DFT results

According to mTASK, K3Na3AsP2H3 (R3) has an average electron effective mass of 0.65 m_e.

At the LDA (VWN) level, Ag$_{4}$Zr (C2/m) shows a calculated E$_{gap}$ of 0.00 eV.

At the r2SCAN+rVV10 level, a F dopant on an O site (FO) (3-fold site) in beta-CoO$_{4}$S (site fraction 1/32) (remark: not the ground state) shows a net magnetic moment of the simulation cell (spin only) of 23 μB and a maximum local spin moment of 2.627 μB.

At the DD-r2SCANH level, a neutral Rb vacancy defect (VRb) (10-fold site) in CoO$_{2}$Rb$_{5}$Te (P4/mmm) (supercell of 36 atoms) shows a net magnetic moment of the simulation cell (spin only) of 9 μB.

According to r2SCAN, a neutral Bi vacancy (9-fold site) in Ba2Ca4Bi3F2 (I4/mmm) (33-atom cell) has an average outward displacement of the defect's nearest neighbors of -0.026 Å and a largest atomic shift in the host crystal of 0.182 Å.

According to r2SCAN, the (010) Hf$_{5}$Ru$_{6}$Zr surface (Cmmm) (d$_{slab}$ = 6.8 Å) has a mean nearest-neighbour distance of 2.743 Å, a film thickness (nucleus to nucleus) of 4.577 Å and a minimum distance between any two atoms of 2.694 Å.

At the r2SCAN level, the (010) Pb$_{5}$SSe$_{3}$Te surface (Cm) (d$_{slab}$ = 8.7 Å) shows a calculated E$_{gap}$ of 1.45 eV.

According to PBEsol, a Ti dopant on a vanadium site (Ti$_{V}$) (site 3 of 3) in Ba$_{2}$O$_{9}$V$_{3}$ (P2$_{1}$) (site fraction 1/6) has a net magnetic moment of the simulation cell (spin only) of 1 μB and a maximum local spin moment of 0.717 μB.

According to r2SCAN, In substituting for Si in LaCu2GeSi (I4mm) (1 in 5) has an a of 4.226 Å, a lattice parameter c of 10.08 Å, a doped-site bond distance d$_{avg}$, averaged over the 5 nearest neighbours of 2.642 Å and a per-atom volume change ΔV/V$_{0}$ of 2.602 %.

At the vdW-DF-C09 level, Bi$_{2}$SiSnTe$_{6}$ (P31m) shows an energy relative to the composition-weighted average of SnBiTe$_{3}$ and SiBiTe$_{3}$ in their P-31m forms of 5.925 meV/atom.

At the r2SCAN+SOC level, the (001) Al$_{3}$Si$_{2}$Y$_{2}$ surface (C2/m) (d$_{slab}$ = 12.9 Å) shows a mean density of states in a window of roughly ±0.2 eV centred on E$_{F}$ of 0.379 states/eV per atom.

At the HSE06 level, the (11-20) Cd$_{2}$Hg$_{2}$MgTe$_{5}$ surface (R3m) (d$_{slab}$ = 9.2 Å) shows a calculated lowest direct bandgap of 1.860 eV.

At the MACE-MPA-0 (machine-learned potential) level, AlAsGaP (I-4m2) shows a shear modulus (VRH average) of 42.01 GPa, a Young's modulus (Voigt–Reuss–Hill average) of 108.8 GPa, an isotropic Poisson ratio (VRH) of 0.295, a longitudinal sound velocity v$_{l}$ (polycrystalline) of 5.502 km/s, a transverse wave speed c$_{T}$ in a polycrystalline solid of 2.964 km/s and a θ$_{D}$ from the mean sound velocity of 378.8 K.

According to HSE06, the (110) surface of MgPtIn (F-43m) (8.9 Å film) has a mean density of states in a window of roughly ±0.2 eV centred on E$_{F}$ of 0.360 states/eV per atom.

At the PET-MAD-S 1.6 (machine-learned potential) level, Ti2GeWC4 (Cm) shows a cell volume per atom of 12.8 A^3/atom.

According to LDA (VWN), MnTe$_{2}$ (P-3m1) has a net magnetic moment μ of 1.02 μB/atom.

At the r2SCAN level, a Zr dopant on a Ti site (ZrTi) in STi (P-6m2) (site fraction 1/18) shows an a of 3.279 Å, a lattice parameter c of 3.227 Å, a doped-site bond distance d$_{avg}$, averaged over the 6 nearest neighbours of 2.544 Å and a per-atom volume change ΔV/V$_{0}$ of 1.324 %.

According to LDA, a slab cut parallel to the (110) plane of Ag$_{2}$AlTi (around 8 angstroms thick, outermost titanium swapped out for tungsten) (remark: doubtful) has a mean density of states in a window of roughly ±0.2 eV centred on E$_{F}$ of 0.820 states/eV per atom.

At the SCAN+rVV10 level, InSr$_{2}$Zn$_{6}$ (P-3m1) (remark: doubtful: it includes the strain energy of another functional's geometry) shows a ΔH$_{f}$ of -0.26 eV atom⁻¹.

According to r2SCAN, CuTa2Sb3 (P-4m2) has a mean density of states in a window of roughly ±0.4 eV centred on E$_{F}$ of 0.497 states/eV per atom.

At the BLYP level, a neutral B self-interstitial (B$_{i}$) in B$_{2}$BaRh$_{2}$ (I4/mmm) (25-site supercell, all Δμ = 0 relative to the elemental phases) (remark: doubtful: it includes the strain energy of another functional's geometry) shows an energy of formation of 0.82 eV.

According to HSEsol, a (001) film of RaCrS2 (about 9 Å thick (on the ordered crystal's own axes), with Se for the outermost S) has a maximum local spin moment of 3.473 μB.

According to MACE-MPA-0 (machine-learned potential), Ge substituting for Sb in Hf3Ti7Ga3Sb3 (P-62m) (1 in 6) has a ΔE$_{sub}$ of -0.47 eV.

According to PBEsol+DMFT, the (100) MoO$_{3}$Y surface (Pnma) (d$_{slab}$ = 11.8 Å) (remark: not the ground state) has a largest long-lived d-shell local moment in the paramagnetic state of 2.641 μB and a highest instantaneous on-site magnetic moment of the d electrons of 2.843 μB.